{"compound": "one Mg atom on free-standing pristine monolayer 1T-HfSe2", "system": "where it lands", "method": "r2SCAN+rVV10", "Bader charge of Mg [e]": 1.65, "shortest Mg-Se distance [Å]": 2.44}
{"compound": "one Mg atom on a free-standing trigonal-prismatic (1H) TaS₂ monolayer lacking one S atom in the upper face and the S atom directly beneath it", "system": "where it lands", "method": "rev-vdW-DF2", "Bader charge of Mg [e]": 1.36, "Hirshfeld moment of Mg [μB]": 0.00, "net spin moment [μB]": 0, "shortest Mg-S distance [Å]": 2.54, "shortest Mg-Ta distance [Å]": 2.90}